r2SCAN+rVV10 run on polar orthorhombic (Pca21) ZrO2 with La on 6.25% of the cation sites and W on 3.12% of the cation sites, stress-free, one quasi-random Zr29La2WO64 cell finished: mean Bader charge of W = 3.12 e